compound, symmetry, functional, remark, result
Ag6Zn, C2/m, DFT-PBEsol, -, lowest zone-centre optic mode frequency (negative when imaginary) 68.95 cm-1
Ni7Cu, Fm-3m, DFT-HSE06, without LO-TO splitting, highest optical phonon frequency at Γ 290 cm-1